Simulation summary

With r2SCAN+rVV10 with HSE06 band edges, we obtain for I4/mmm RbAgO(110) on Pnma Sb2S3(101) a band offset VBM(film) − VBM(substrate) of 0.685 eV and a band offset CBM(film) − CBM(substrate) of 1.78 eV.
With r2SCAN+rVV10 with HSE06 band edges, we obtain for zinc antimonate (100) (P4$_2$/mnm) with a cobalt(II) fluoride (100) (P4$_2$/mnm) overlayer a band offset VBM(film) − VBM(substrate) of 1.11 eV and a band offset CBM(film) − CBM(substrate) of 3.27 eV.